We ran r2SCAN+rVV10 on K₃Bi₂NpTe₆ (#12) and found that its ΔH_f is -1.0 eV/atom. We ran r²SCAN on NiSb₃ (#204) (remark: metallic, and in good metals electrons carry most of the heat) and found that its electronic thermal conductivity LσT at 300 K (Wiedemann–Franz) is 22 W/(m K), its bulk modulus divided by modulus of rigidity is 2.06, its compressional wave velocity is 4.25 km/s, its transverse sound velocity is 2.30 km/s, its average acoustic velocity is 2.57 km/s, its Debye temperature θ_D is 265 K and its minimum lattice thermal conductivity is 0.59 W/(m K). When Sr₂MgPt₄Zn₃ (#115) is calculated with r²SCAN, the resistivity–mean free path product along the worst axis is 27.2 ×10⁻¹⁶ Ω m². We ran r²SCAN on NbW4Ir5 (P4/mmm) and found that its unscreened Drude plasma energy is 7.03 eV, its minimum unscreened plasma energy over polarizations is 5.66 eV, its lowest plasmon energy ħω_pl is 14.36 eV, its solar absorptance of an opaque sample is 38 %, its T_vis of a 10 nm film is 14 % and its bandwidth of hyperbolic dispersion is 0.00 eV.